DFT results

Formula, Space group, System, Theory, Remark, Result
RbAuSe, Cmcm, "(100) surface, 10.1 Å film", LDA, doubtful: it includes the strain energy of another functional's geometry, surface energy 0.30 J/m²
beta-TiAl2O5, "Cmcm, orthorhombic", "Cu_Al, substitution level 1/12", r2SCAN, -, computed widest gap near the Fermi level 2.115 eV; computed gap between filled and empty levels 0.786 eV
TiCrSiN, "R3m, rhombohedral", -, PET-OMat-S (machine-learned potential), without LO-TO splitting, top optical phonon 641 cm⁻¹
Li7AuN2, Cmmm, "C substituting for N, 1 in 12", PBEsol, -, net spin moment of the cell 1.074 μB; largest spin moment on one atom 0.564 μB
Ba5Ca, P-62m, -, HISS, -, elastic constant C33 23.95 GPa; elastic constant C44 4.38 GPa; Poisson's ratio (Hill average) 0.268; longitudinal speed of sound in a polycrystal 2.167 km/s; transverse speed of sound in a polycrystal 1.220 km/s; elastic Debye temperature 100.8 K
PdPt8, -, "(110)-oriented film, ~12 Å slab cut parallel to the {100} planes of the cubic parent structure", HSE06, -, computed band gap 0.00 eV
Ga5Mn2Ti, "I4/mmm, tetragonal", -, PBEsol, -, elastic constant C13 78.45 GPa; elastic constant C33 219.0 GPa; elastic constant C44 83.45 GPa; largest spin moment on one atom 2.338 μB; Poisson's ratio (Hill average) 0.247; longitudinal speed of sound in a polycrystal 5.568 km/s
YLi2RbCl6, "R-3, rhombohedral", "Li_i[0], supercell size: 40 atoms", r2SCAN, -, largest shift of a host atom 0.369 Å
Cu2CaGeS4, "I-42m, tetragonal", -, SG4, -, hole mass (harmonic mean over directions) 0.852 m_e
GaIn5Cu2P4S4, "I-42m, tetragonal", -, PET-OMAD-S (machine-learned potential), -, bulk modulus 69 GPa
Cu2SnS3, Cmc21, "(100) surface, 5.7 Å film", MS1, -, electron affinity 4.34 eV
Sn3ZrSe8, "P-1, triclinic", "S_Se (site 1 of 4), substitution level 1/16", HSE06, -, computed widest gap near the Fermi level 0.428 eV; computed gap between filled and empty levels 0.428 eV